DFT results

crystal & symmetry & system & functional & result \\
\hline
ZrHf$_{6}$C$_{4}$N$_{3}$ & R3m, rhombohedral & boron-for-carbon substitution (site 1 of 4), 25% B & GGA-PBEsol & N(E) within ~0.4 eV of E$_{F}$ 0.248 states/eV per atom \\
ZrMoSeTe3 & Pm & - & GGA-PBEsol & N(E) within ~0.4 eV of E$_{F}$ 0.418 states/eV per atom \\
TaNbC2 & P-6m2 & - & r²SCAN+rVV10 & N(E) within ~0.4 eV of E$_{F}$ 0.718 states/eV per atom \\
La-Cu compound LaCu$_{2}$ & P6/mmm, hexagonal & - & GGA-PBE & N(E) within ~0.4 eV of E$_{F}$ 0.649 states/eV per atom \\
ordered Hf$_{0.5}$Ti$_{0.5}$Si$_{2}$ & F222, orthorhombic & niobium-for-hafnium substitution, 1 in 6 & GGA-PBE & N(E) within ~0.4 eV of E$_{F}$ 0.328 states/eV per atom \\
Heusler Co$_{2}$MnSi & Fm$\bar{3}$m, cubic & iron-for-cobalt substitution, 25% Fe & revPBE & N(E) within ~0.4 eV of E$_{F}$ 0.487 states/eV per atom; DOS spin polarization near E$_{F}$ 78.55 %; total magnetic moment per cell 9.001 μB; largest local magnetic moment (spin contribution) 2.655 μB \\
NbSiC$_{2}$ & P6$_{3}$mc, hexagonal & neutral carbon vacancy defect (next to 3 Nb and 1 Si), 32-atom cell & optB88-vdW & N(E) within ~0.4 eV of E$_{F}$ 0.396 states/eV per atom \\
211 MAX phase AlTi$_{2}$C & - & - & SCAN & N(E) within ~0.4 eV of E$_{F}$ 0.363 states/eV per atom \\
Ti$_{4}$CN & Cmmm, orthorhombic & neutral nitrogen vacancy defect, 24-atom cell & LDA & N(E) within ~0.4 eV of E$_{F}$ 0.722 states/eV per atom \\
scandium iridium silicide Sc$_{4}$Ir$_{7}$Si$_{6}$ & Im$\bar{3}$m, cubic & neutral scandium antisite on the silicon site, 34-atom cell & LAK & N(E) within ~0.4 eV of E$_{F}$ 0.399 states/eV per atom \\
InPbTe2 & R-3m & Cl substituting for Te, 12.5% Cl & RPBE & N(E) within ~0.4 eV of E$_{F}$ 0.430 states/eV per atom \\
barium copper arsenide BaCu$_{2}$As$_{2}$ & I4/mmm, tetragonal & tin-for-arsenic substitution, 1 in 10 & r²SCAN & N(E) within ~0.4 eV of E$_{F}$ 0.403 states/eV per atom \\